First-principles data

| Formula | Case | Functional | Remark | Result |
|---|---|---|---|---|
| junction of two bcc W(110) electrodes separated by C at 12.3 atoms per nm² | sequence from the lowest layer up, close-packed atomic rows parallel to each other | PBEsol + Landauer transport | the same calculation in r2SCAN missed its lab check on sharp joins of pure metals; an idealized interface | areal resistance 1.26 fΩ m²; average electron reflection coefficient 52.8 %; Landauer conductance per unit cross-sectional area 0.4204 ×10¹⁵ S/m² |
| β-ZrF4(100) with one added ZrF4 unit | reaction Zr* + 4 F* + 2 CH4(g) → ZrF2(CH3)2(g) + 2 HF(g) at the added Zr atom (originally bonded to 6 F), 1.54 nm² cell | r2SCAN+rVV10 | this method missed its lab check on which materials etch | energy change of the overall reaction per etched atom 6.91 eV |
| the second transition state in the aqueous cleavage of the Si-N bond of Si(NH2)3-NHSi(OH)3 (a cluster model of silicon nitride) by HF2⁻ | 3 further explicit waters, etchant at 1 mol/L, associative path; at this point: 2 H transfers | ωB97M-V/SMD//B3LYP-D4 | - | Wiberg bond index (WBI) for the Si-N bond to the departing group 0.63; IAO net charge q(Si) of the central atom 1.76 e; charge of the departing N atom in the intrinsic atomic orbital basis -1.14 e |
| aluminum nitride (AlN) | As_Al center, lowest-energy structure taken separately for each charge | HSE06 | not checked against measurements | relaxation volume in charge state +2 with the Fermi level at the valence band maximum 0.7 Å3; relaxation volume of the defect with charge +2, electron chemical potential at the CBM 14.7 Å3; formation energy shift per percent of tensile biaxial (001) strain, q = +2, at E_F = E_V 196 meV/%; dE_f/dε (uniaxial stress ∥ [100], tensile ε > 0, q = +2, E_F = E_VBM) 70 meV/% |